Mn5Se8 (space group C2/m) was studied in GGA-PBE, where its magnetic moment equals 0.14 μ_B/atom. NbFeCaPbO6 (space group F-43m) was studied in AM05+U, where its magnetic moment equals 0.50 μ_B/atom.